Calculated properties

At the DFT-PBEsol level, a neutral silicon vacancy (V_Si) (site 1 of 6) in Sn₂Si₆C₇Ge (#156) (48-atom supercell, referenced to the pure elements) shows a defect formation enthalpy ΔHf of 6.81 eV. According to DFT-PBEsol, a neutral hydrogen interstitial defect (Hᵢ) in ZrTa₂C₃ (#164) (24-atom supercell, referenced to the pure elements) has a defect formation enthalpy ΔHf of 1.39 eV. According to PET-OMat-S+D3(BJ) (machine-learned potential), a neutral sulfur vacancy (V_S) in ReSTe (#119) (24-atom supercell, referenced to the pure elements) has a defect formation enthalpy ΔHf of 3.72 eV. At the DFT-PBE level, a neutral manganese vacancy (V_Mn) in pyrophanite (MnTiO₃) (40-atom supercell, referenced to the pure elements) shows a defect formation enthalpy ΔHf of 1.97 eV.